DFT results

GaN (P63mc), (10-10) surface, wurtzite structure, 19.3 Å slab, relaxed in the 1×1 cell, cut between atomic planes 1.84 Å apart, with Ga and N outermost on both sides, for the Ga atom 0.25 Å below the outermost atom by r²SCAN -> vertical shift from the bulk lattice site (positive towards the vacuum) -0.28 Å, lateral displacement relative to the bulk-terminated position 0.17 Å, Bader effective charge Q 1.51 e, shortest gallium-nitrogen distance 1.812 Å
[Cu(C$_2$H$_3$N)(H$_2$O)$_4$]²⁺ complex in water, square pyramidal, doublet, ligand bound by 1 N; ligand, in any protonation state: acetonitrile by B3LYP-D4/C-PCM with 12 explicit outer waters -> average Cu–N(ligand) bond length 1.993 Å, average Cu–OH₂ bond length 2.095 Å, number of H-bonds donated by the solute to the outer waters 8, number of H-bonds accepted by the solute from the outer waters 3
the reaction IrCp(CO)2* → Ir(CO)2* + (Cp)* on Ir(211) by optB88-vdW//rev-vdW-DF2 (remark: the same calculation in rev-vdW-DF2 missed its lab check; a pose with a barely broken bond is lower; the barrier may be too low, as DFT didn't follow the whole path; it probably has a faster way to split; an earlier saddle may be higher; the top lies below the separated reactants or products) -> reaction barrier measured from the adsorbed reactant -0.04 eV
beta-trisilicon tetranitride, V$_{N}$-V$_{Si}$, charge +1, spin 1, on the N site with 3 Si at a mean 1.73 Å, about C1 symmetry, nucleus: Si with 4 N at 1.71 to 1.74 Å, 3.25 Å from the atom with the most spin, mean of 2 alike by PBEsol on HSE06 geometries (remark: the isotropic part lacks core polarization) -> ²⁹Si a$_{iso}$ 11.1 MHz, b(²⁹Si) (A∥ = a + 2b) -0.63 MHz
interstitial oxygen in amorphous indium gallium zinc oxide (In:Ga:Zn = 1:1:2), at a site where it rests at charge 0 as a peroxide ion, with O bonded to Ga at 1.97 Å, Ga at 2.05 Å, and O bonded to Ga at 1.92 Å, Zn at 1.95 Å by r²SCAN (remark: a learned potential made the glass; not checked against measurements, and a related check on crystals missed; a single hole may be bound too weakly; one site in one model; includes a lasting rearrangement of the glass) -> correlation energy U including structural relaxation -0.41 eV
Cd$_2$Ca (No. 194), r2SCAN structure by GGA-PBEsol -> ⟨v$_F$⟩ 6.63 ×10⁵ m/s
non-crystalline Ga-Zn oxide of metal composition Ga:Zn = 1:5, Zn atom (neighbours O at 1.92, 1.96, 1.97 and 1.99 Å; nearest metal Zn at 2.90 Å), defect-free, quenched sample 1 by r²SCAN (remark: not checked against measurements; a learned potential made the glass) -> initial-state contribution to the Zn 1s binding energy shift from the average over Zn atoms in the defect-free film -0.24 eV
clean (110) surface of RuAl, C atom (in C2H6Al; bonded to 3 H and Al, and to Ru of the surface) of reacted AlHMe2 (split into C2H6Al (on Ru) and H (on Ru)), coverage 1.00 per nm² by r2SCAN+rVV10 (remark: other products may be lower) -> shortest C–H bond length 1.09 Å, maximum bond distance r$_{max}$(C–H) 1.10 Å, carbon–aluminum bond length 2.20 Å, adsorbate–surface C–Ru bond length 2.31 Å, height relative to the topmost heavy atom of the surface before adsorption 2.4 Å